Simulation summary

1. cubic Sc₄C₃ (110)/orthorhombic GeSe (100) stack: r2SCAN+rVV10 with HSE06 band edges valence offset (film less substrate) 1.23 eV, conduction offset (film less substrate) 0.87 eV
2. cubic CaS (100)/tetragonal AgAlS₂ (101) stack: r2SCAN+rVV10 with HSE06 band edges valence offset (film less substrate) 0.00 eV, conduction offset (film less substrate) 0.21 eV
3. film of Co (0001) on LaOBr (001): r2SCAN+rVV10 (remark: this method failed a lab check: a work of adhesion's change between two substrates) work of separation 0.50 J/m², work of adhesion (at most twice the metal's surface energy) 0.50 J/m², contact angle 143 degrees
4. cubic YNiBi (110)/hexagonal MoTe₂ (0001) stack: r2SCAN+rVV10 with HSE06 band edges valence offset (film less substrate) 0.87 eV, conduction offset (film less substrate) -0.12 eV
5. amorphous B₀.₆Sc₀.₄O₁.₅/GaN: r2SCAN with hybrid band edges (remark: a learned potential made the glass; this method failed a lab check: barrier for electrons) electron barrier 3.169 eV
6. tetragonal Pt₂Si (101)/monoclinic SrSiO₃ (111̄) stack: r2SCAN+rVV10 shortest distance across 1.69 Å, interface dipole 0.73 eV
7. D8m W₅Si₃ (101)/monoclinic Ta₂O₅ (100) interface: r2SCAN+rVV10 with HSE06 band edges (remark: this method failed a lab check: a barrier's change between two metals on one substrate) electron barrier 0.78 eV, hole barrier 3.90 eV
8. LaPt5 on GaN(000-1): DFT (r2SCAN) interface energy 1.30 J/m²